DFT results

Q: What does scalar-relativistic CCSD(T) give for an isolated pair of neutral N and Ta atoms (lowest electronic state found, relative to the separate atoms) (remark: not checked against measurements)?
A: The energy relative to the separated atoms at R = 0.5 Å is 760.4 eV and the energy relative to the separated atoms at R = 0.6 Å is 418.7 eV.

Q: What does ωB97M-V/SMD//B3LYP-D4 with no outer waters give for [Zn(C4H4O4)(H2O)5]⁰(aq) (octahedral, singlet, ligand bound by 1 carboxyl O; ligand, in any protonation state: succinate)?
A: The energy of the highest occupied molecular orbital is -9.837 eV, the LUMO energy level (E_LUMO, potentially a diffuse state) is 0.451 eV, the ΔG_solv (implicit solvent) is -234.5 kJ mol⁻¹ and the magnitude of the dipole moment is 17.23 D.

Q: What does r²SCAN with semicore states give for an O atom (bonded to 1 In, 1 Ga and 1 Zn at 1.89 to 2.07 Å) in InGaZnO4 with an amorphous structure (undefected host, quenched structure no. 6) (remark: such values missed their lab check; a learned potential made the glass)?
A: The nuclear quadrupole coupling constant C_Q of ¹⁷O is 4.95 MHz.

Task: estimate the HSE06 result for Y substituting for Si (YSi) in quartz (SiO2) (space group P3221, no. 154) (charge +1, spin 1, about C1 symmetry, nucleus: Si with 4 O at 1.60 to 1.66 Å, 1.66 Å from the atom with the most spin) (remark: a lower, rearranged state exists).
Answer: ∫(ρ↑ − ρ↓) dV over the atom's Voronoi cell 0.003 electrons, Ns↑ − Ns↓ in the atom's PAW sphere -0.004 electrons, atomic p spin population ρp (PAW sphere) -0.006 electrons and d-projected spin magnetization within the atom's PAW sphere 0.005 electrons

Q: What does r2SCAN give for a metal with a share of the trapped electrons at interstitial H (charge -1; with two electrons trapped on metals) in amorphous In-Ga-Zn oxide (In:Ga:Zn = 1:3:6) (remark: such values missed their lab check; a learned potential made the glass; some sites may ionize in a larger cell; some sites include a lasting rearrangement of the glass; most sites are probably less stable than at charge +1)?
A: The mean absolute ⁶⁷Zn quadrupolar coupling constant C_Q over 10 sites where that atom is Zn is 20.9 MHz, the minimum absolute nuclear quadrupole coupling constant C_Q of zinc-67 among 10 sites where that atom is zinc is 10.9 MHz, the largest absolute ⁶⁷Zn NQCC (C_Q) of 10 sites with Zn in that position is 41.2 MHz and the 1σ variation over 10 Zn sites in the unsigned ⁶⁷Zn NMR quadrupolar coupling C_Q is 9.1 MHz.

Q: What does DD-r²SCAN give for the In–Ga complex (InSi–GaSi) in diamond cubic Si (most stable geometry for each charge state)?
A: The V_rel (q = 0) is 15.3 Å3, the biaxial strain coefficient of the formation energy, (001) plane, tensile strain positive, charge state q = 0 is -120 meV/%, the dE_f/dε for uniaxial stress ∥ [110] (ε > 0 in tension, q = 0, min. over orientations) is -104 meV/% and the maximum ∂E_form/∂ε over orientations, uniaxial tension along [110] with lateral relaxation, charge state 0 is -8 meV/%.

Task: estimate the RPBE on r²SCAN+rVV10 geometries result for a shorted capacitor of polar (Pca21) Hf0.5Zr0.5O2 (001) between B-ended TiB2(0001) electrodes (8 cation planes thick, ordered alloy, AlB2-type TiB2 strained to fit the film, abrupt single-domain model, polarization counted from cubic fluorite) (remark: the same calculation in r2SCAN+rVV10 missed its lab check; includes any change in the interface's bonding).
Answer: n-type Schottky barrier for P away from the electrode relative to P toward it -0.60 eV

Task: estimate the ωB97M-V//ωB97X-D3(BJ) result for gaseous FeO2 (name: iron dioxide) (remark: a ground state's spin is unsure; spin-contaminated; lacks the spin-orbit correction).
Answer: cation relaxation energy (E_rearranged − E_neutral geometry) -1.56 eV